Simulation summary

HSE06 hybrid DFT run on Li2MoO6Ti (Pnn2, No. 34) finished: calculated minimum direct band gap = 3.19 eV
HSE06 hybrid DFT run on LaS2Tl (R-3m, No. 166) finished: calculated minimum direct band gap = 3.20 eV
DFT (PBEsol) run on Pb2BiF7 (Cm) finished: calculated minimum direct band gap = 4.67 eV
HSE06 hybrid DFT run on chalcopyrite BCuSe2 finished: calculated minimum direct band gap = 2.39 eV
HSE06+D3 run on BrMoSe (F-43m, No. 216) finished: calculated minimum direct band gap = 1.78 eV, density = 6.83 g/cm³, decomposition energy ΔEd (compound minus competing phases) = 20 meV per atom
HSE06 hybrid DFT run on 3R-WS2 (R3m) finished: calculated minimum direct band gap = 2.30 eV [experiment: smallest direct gap = 2.06 eV (3R, 77 K, A exciton transition energy, exciton binding not added)]
HSE06 hybrid DFT run on Al2Ge2MgSe6 (I-42m, No. 121) finished: calculated minimum direct band gap = 2.73 eV
HSE06 hybrid DFT run on Li2O3Pb (C2/m, No. 12) finished: calculated minimum direct band gap = 3.19 eV